DFT results

Formula & Method & Remark & Thermodynamic threshold (T = 0 K) [eV] \\
\hline
the gas-phase ion-pair formation e⁻ + Al(SiMe3)Cl2 → AlCl2⁻ + SiMe3⁺ + e⁻ & CCSD(T)//ωB97X-D3(BJ) & not checked against measurements & 7.04 \\
the gas-phase dissociative ionization e⁻ + GaMe2(NMe3) → GaMe(NMe3)⁺ + CH3 + 2 e⁻ & r²SCAN-D4//ωB97X-D3(BJ) & not checked against measurements & 7.91 \\